r²SCAN run on beta-Ga2O3, Ga-site Co (CoGa), on the Ga site with 6 O neighbours at a mean 2.00 Å, net spin 1 μB at charge +1 and 0 μB at charge 0 (remark: the spin is unsure; a lower electronic state was found) finished: mass-weighted displacement ΔQ between charge states +1 and 0 = 1.04 amu^½ Å, max. atomic displacement, +1/0 = 0.05 angstrom
GGA-PBEsol run on bare tungsten (110) substrate, band of the antisymmetric W-O stretch of O bonded to Mo and three W (one mode per cell) at the reacting site after the step MoO2Cl* → MoO2* + Cl* (earlier: MoO2Cl2 dissociates at its bond to Cl), 1.1 nm² cell (remark: such values missed their lab check in r2SCAN+rVV10; other bonds also changed, which the equation doesn't show; the product may have lower forms) finished: ν̃_harm = 341 cm-1
DD-r2SCAN + one-dimensional multiphonon theory with HSE06 coupling run on 4H-SiC in P63mc, hexagonal, C–Mg complex (C_i–Mg_Si), on the quasi-cubic site of Si, net spin 0 μB at charge 0 and 1 μB at charge -1 (remark: other routes probably dominate; such values missed their lab check badly, and real capture can be far faster) finished: direct multiphonon-emission cross section for valence-band hole capture at 300 K, q = -1 = 1.4e-21 cm²
rev-vdW-DF2 run on reaction Cu(dmap)2* → Cu(CH3N(CH3)CH2CH(CH2)O)(dmap)* + H* on Al-terminated θ-CuAl2(001) precovered with 1.6 dmap per nm², 1.83 nm² cell, dmap: 1-dimethylamino-2-propoxide (remark: the surface itself rearranges; the layer rearranges into a higher form than its reference, and a lower one may exist) finished: zero-point vibrational energy correction to the forward reaction barrier = -0.22 eV
RPBE//r2SCAN+rVV10 run on clean platinum (111) surface, reaction H2O → OH* + H* (dissociative adsorption), 1.07 nm² cell (remark: r2SCAN+rVV10 missed its lab check on barriers; its electronic state is in doubt) finished: transition-state energy relative to the adsorbed state = 0.98 eV, transition state energy with respect to the isolated reactants = 1.03 eV, Ea,rev = 0.20 eV, max(Ej − Ei) over all states i and later states j of the reaction path = 1.03 eV
RPBE//rev-vdW-DF2 run on elementary step CH3CHCHC* → CH2CHCHC* + H* on the Si-terminated (210) surface of HfSi (cell with b < c < a) (remark: not checked against measurements) finished: ΔEr (each adsorbed species calculated separately) = 0.55 eV
harmonic transition-state theory on RPBE//rev-vdW-DF2 run on reaction AlH3(N(CH3)3)* → AlH2(N(CH3)3)* + H* on Ir(111) precovered with 3.1 acac per nm², 1.61 nm² cell, acac: acetylacetonate (remark: a bond is so stretched that an adsorbate may be little more than its pieces; the layer rearranges into a higher form than its reference, and a lower one may exist; an adsorbed state may be short-lived; it may split as it lands; the layer has a lower arrangement that the search missed; the search may have missed a lower arrangement of the layer; may be too fast, as any rise to the separated fragments isn't counted) finished: lg(k_fwd/s⁻¹) at 200 °C = 11.2, lg(k_fwd/s⁻¹) at 300 °C = 11.6, lg(k_fwd/s⁻¹) at 400 °C = 11.9
ωB97X-D3(BJ) run on reactant complex of the gas-phase oxidative addition Ir(acac)(CO) + GeH4 → IrH(GeH3)(acac)(CO), singlet; acac: acetylacetonate finished: entropy with respect to the infinitely separated reactants (298 K, 1 bar) = -115.0 J/(mol K), overall charge on the first reactant's atoms by Hirshfeld (stockholder) partitioning = 0.05 e